Simulation summary

When Ge-doped AlSb (F-43m, 6.25% of Sb sites substituted, 1.1×10²¹ cm⁻³) (ordered neutral dopants, r2SCAN+rVV10 lattice parameters of the pristine host, spin-orbit coupling neglected) is calculated with DFT-r2SCAN (remark: not checked against measurements), the VBM shift upon doping, with host-core alignment is 0.130 eV, the spectral weight retained by the valence band edge is 99 %, the atom-projected weight of Ge at the valence band edge EV is 6.1 %, the CBM shift upon doping, with host-core alignment is 0.085 eV, the spectral weight retained by the conduction band edge is 100 % and the proportion of the CBM wavefunction residing on Ge is 1.5 %.
We ran TASK on r²SCAN geometries on Li-doped ZnTe (F-43m, 6.25% of Zn sites substituted, 1.1×10²¹ cm⁻³) (ordered neutral dopants, r2SCAN+rVV10 lattice parameters of the pristine host, spin-orbit coupling neglected) (remark: not checked against measurements) and found that its VBM shift upon doping, with host-core alignment is 0.075 eV, its spectral weight retained by the valence band edge is 98 %, its atom-projected weight of Li at the valence band edge EV is 0.4 %, its CBM shift upon doping, with host-core alignment is 0.174 eV, its spectral weight retained by the conduction band edge is 91 % and its proportion of the CBM wavefunction residing on Li is 0.2 %.
When Br-doped 2H-MoS2 (P63/mmc) with 2.08% of S sites substituted (7.7×10²⁰ cm⁻³) (bulk, neutral dopants in a periodic supercell, pristine r2SCAN+rVV10 lattice constants, 3m site symmetry, SOC neglected) is calculated with r²SCAN on r²SCAN+rVV10 geometries (remark: not checked against measurements; another form is close in energy, and other methods may prefer it; its carriers are neither clearly free nor bound), the VBM shift upon doping, with host-core alignment is -0.020 eV, the spectral weight retained by the valence band edge is 99 %, the atom-projected weight of Br at the valence band edge EV is 0.2 %, the valence-band-edge spin splitting ΔEv (minority − majority) is 0.025 eV, the CBM shift upon doping, with host-core alignment is -0.074 eV and the spectral weight retained by the conduction band edge is 87 %.
When Sn-doped GaAs (F-43m, 6.9×10²⁰ cm⁻³, 3.12% of As sites substituted) (without spin-orbit coupling, periodic arrangement of neutral dopant atoms, undoped bulk r2SCAN cell dimensions) is calculated with HSE06 on r²SCAN geometries (remark: not checked against measurements), the VBM shift upon doping, with host-core alignment is 0.248 eV, the spectral weight retained by the valence band edge is 81 %, the atom-projected weight of Sn at the valence band edge EV is 12 %, the CBM shift upon doping, with host-core alignment is 0.067 eV, the spectral weight retained by the conduction band edge is 90 % and the proportion of the CBM wavefunction residing on Sn is 0.4 %.
When Zn-site-doped ZnO (P63mc, [Bi]/([Bi]+[Zn]) = 6.25%, N_Bi = 2.6×10²¹ cm⁻³) (without spin-orbit coupling, periodic arrangement of neutral dopant atoms, undoped bulk r2SCAN cell dimensions) is calculated with TASK on r²SCAN geometries (remark: not checked against measurements), the VBM shift upon doping, with host-core alignment is 0.055 eV, the spectral weight retained by the valence band edge is 77 %, the atom-projected weight of Bi at the valence band edge EV is 0.0 %, the CBM shift upon doping, with host-core alignment is 0.489 eV, the spectral weight retained by the conduction band edge is 67 % and the proportion of the CBM wavefunction residing on Bi is 8.1 %.
When I:CdSe in the wurtzite (P6₃mc) phase at [I] = 1.1×10²¹ cm⁻³ (6.25% of the Se sites) (ordered neutral dopants, r2SCAN+rVV10 lattice parameters of the pristine host, spin-orbit coupling neglected) is calculated with LAK on r²SCAN geometries (remark: not checked against measurements), the VBM shift upon doping, with host-core alignment is -0.045 eV, the spectral weight retained by the valence band edge is 89 %, the atom-projected weight of I at the valence band edge EV is 0.8 %, the CBM shift upon doping, with host-core alignment is -0.044 eV, the spectral weight retained by the conduction band edge is 98 % and the proportion of the CBM wavefunction residing on I is 1.6 %.
When InAlP2 (P-4m2) with Mg on 6.25% of the In sites (6.8×10²⁰ cm⁻³) (ordered alloy, periodic array of neutral dopants, at the undoped r2SCAN lattice, no spin-orbit coupling) is calculated with DFT-r2SCAN (remark: not checked against measurements), the VBM shift upon doping, with host-core alignment is 0.038 eV, the spectral weight retained by the valence band edge is 98 %, the atom-projected weight of Mg at the valence band edge EV is 0.4 %, the CBM shift upon doping, with host-core alignment is 0.057 eV, the spectral weight retained by the conduction band edge is 99 % and the proportion of the CBM wavefunction residing on Mg is 0.5 %.
We ran LAK on r²SCAN geometries on In-site-doped In2O3 (Ia-3) with [La]/([La] + [In]) = 1.56% (4.8×10²⁰ cm⁻³) (periodic neutral impurity centers of point group 2, first coordination shell of 6 O, pristine r2SCAN lattice vectors, non-SOC calculation) (remark: not checked against measurements; another form is close in energy, and other methods may prefer it) and found that its VBM shift upon doping, with host-core alignment is -0.009 eV, its spectral weight retained by the valence band edge is 98 %, its atom-projected weight of La at the valence band edge EV is 1.3 %, its CBM shift upon doping, with host-core alignment is 0.057 eV, its spectral weight retained by the conduction band edge is 97 % and its proportion of the CBM wavefunction residing on La is 0.1 %.
When Ge (Fd-3m) with Ti on 3.12% of the Ge sites (1.4×10²¹ cm⁻³) (periodic array of neutral dopants, at the undoped r2SCAN lattice, no spin-orbit coupling, conduction band edge taken at L) is calculated with TASK on r²SCAN geometries (remark: not checked against measurements), the VBM shift upon doping, with host-core alignment is -0.298 eV, the spectral weight retained by the valence band edge is 79 %, the atom-projected weight of Ti at the valence band edge EV is 16 %, the CBM shift upon doping, with host-core alignment is 0.113 eV, the spectral weight retained by the conduction band edge is 75 % and the proportion of the CBM wavefunction residing on Ti is 2.5 %.
We ran TASK on r²SCAN geometries on Zn2SnO4 (P4122) doped with 1.5×10^21 cm^-3 Mo on Sn sites (12.5% substitution) (without spin-orbit coupling, periodic arrangement of neutral dopant atoms, undoped bulk r2SCAN cell dimensions) (remark: not checked against measurements) and found that its VBM shift upon doping, with host-core alignment is -0.014 eV, its spectral weight retained by the valence band edge is 97 %, its atom-projected weight of Mo at the valence band edge EV is 0.3 %, its valence-band-edge spin splitting ΔEv (minority − majority) is 0.009 eV, its CBM shift upon doping, with host-core alignment is 0.166 eV and its spectral weight retained by the conduction band edge is 91 %.
We ran TASK on r²SCAN geometries on C-doped InSb (F-43m, 4.5×10²⁰ cm⁻³, 3.12% of In sites substituted) (ordered neutral dopants, r2SCAN+rVV10 lattice parameters of the pristine host, spin-orbit coupling neglected) (remark: not checked against measurements; its carriers are neither clearly free nor bound) and found that its VBM shift upon doping, with host-core alignment is -0.027 eV, its spectral weight retained by the valence band edge is 95 % and its atom-projected weight of C at the valence band edge EV is 0.5 %.
We ran LAK on r²SCAN geometries on Fd-3m Ge with [Se_Ge] = 1.4×10²¹ cm⁻³ (3.12% of lattice sites) (neutral dopants on a regular lattice, r2SCAN cell of the dopant-free crystal, SOC off, L valley used for the CBM) (remark: not checked against measurements; its carriers are neither clearly free nor bound) and found that its VBM shift upon doping, with host-core alignment is -0.194 eV, its spectral weight retained by the valence band edge is 93 % and its atom-projected weight of Se at the valence band edge EV is 3.4 %.
We ran TASK on r²SCAN+rVV10 geometries on Ge-doped 2H-WS2 (P63/mmc) with 2.08% of S sites substituted (7.7×10²⁰ cm⁻³) (bulk, neutral dopants in a periodic supercell, pristine r2SCAN+rVV10 lattice constants, 3m site symmetry, SOC neglected) (remark: not checked against measurements; another form is close in energy, and other methods may prefer it) and found that its VBM shift upon doping, with host-core alignment is 0.070 eV, its spectral weight retained by the valence band edge is 92 %, its atom-projected weight of Ge at the valence band edge EV is 3.1 %, its valence-band-edge spin splitting ΔEv (minority − majority) is 0.079 eV, its CBM shift upon doping, with host-core alignment is 0.010 eV and its spectral weight retained by the conduction band edge is 98 %.
We ran LAK on r²SCAN geometries on GaAlAs2 (P-4m2) with O on 3.12% of the As sites (6.8×10²⁰ cm⁻³) (ordered alloy, periodic array of neutral dopants, at the undoped r2SCAN lattice, site symmetry m, no spin-orbit coupling) (remark: not checked against measurements; another form is close in energy, and other methods may prefer it) and found that its VBM shift upon doping, with host-core alignment is -0.071 eV, its spectral weight retained by the valence band edge is 89 %, its atom-projected weight of O at the valence band edge EV is 1.0 %, its valence-band-edge spin splitting ΔEv (minority − majority) is 0.016 eV, its CBM shift upon doping, with host-core alignment is -0.016 eV and its spectral weight retained by the conduction band edge is 73 %.